Calculated properties

According to DFT-r2SCAN, the (001) surface of ZrTiGe in I4/mmm (14.8 Å film) has a work function Φ of 3.2 eV.

At the BEEF-vdW level, the ScPd₂Cu(100) surface in I4/mmm (4.0 Å film) shows a work function Φ of 4.1 eV.

At the TASK level, the K₂IrCl₂Br₄(001) surface in C2/m (17.5 Å film) shows a work function Φ of 6.0 eV.

At the DFT-PBEsol level, the IrCo₃(112̄0) surface in P6̄m2 (5.2 Å film) shows a work function Φ of 4.8 eV.

According to r2SCAN+rVV10, the PdNiTe(010) surface in Pnma (5.6 Å film) has a work function Φ of 4.7 eV.

At the DFT-r2SCAN level, the Sc₂ZrO(101̄0) surface in P6₃/mmc (13.6 Å film) shows a work function Φ of 2.9 eV.

According to DFT-PBEsol, the (101) surface of Ta5W in P4/mmm (12.4 Å film) has a work function Φ of 3.9 eV.

At the BEEF-vdW level, the Sc₂NiAs(010) surface in Amm2 (3.7 Å film) shows a work function Φ of 3.5 eV.

According to DFT-HSE06, the BaSr₃Zn₂(110) surface in P4mm (5.5 Å film) has a work function Φ of 2.6 eV.

At the BEEF-vdW level, the (110) surface of TaNb2Al9 in C2/m (10.5 Å film) shows a work function Φ of 4.2 eV.

According to HISS, an isolated sheet of TiV₂Se₆ (remark: doubtful: this k-mesh is coarse for a metal) has a work function Φ of 5.8 eV.

According to v2-sregTM, a (10-10) film of TaMoFe4 (about 8 Å thick, with Ru for the outermost Fe) (remark: doubtful) has a work function Φ of 4.4 eV.

At the DFT (LDA) level, the (10-10) surface of Cd2HgO3 in R-3m (4.9 Å film) (remark: doubtful) shows a work function Φ of 5.4 eV.

According to DFT-r2SCAN, the HfCo₆Zn₅(010) surface in Cmmm (6.1 Å film) (remark: doubtful: the cells may be in different spin or electronic states, so their differences needn't come from the stated change) has a work function Φ of 4.6 eV.

According to DFT-PBEsol, the (0001) surface of Fe3Co4Ge2 in P-3m1 (14.8 Å film) has a work function Φ of 4.0 eV.

At the DFT-PBEsol level, the VFePt₂(001) surface in Pmmn (9.4 Å film) (remark: doubtful) shows a work function Φ of 5.2 eV.